With r2SCAN+U, we obtain for Al3FeZn2O8 [R-3m] a mean atomic volume of 10 Å^3/atom.
Calculations on Be3Ir5Si2 [P2_12_12_1] with DFT-r2SCAN yield a mean atomic volume of 12 Å^3/atom.
Calculations on AlFe2 [P-3m1] with DFT-r2SCAN yield a mean atomic volume of 12 Å^3/atom.
With DFT-r2SCAN, we obtain for Pa3LiO8 [Pm-3m] a mean atomic volume of 13 Å^3/atom.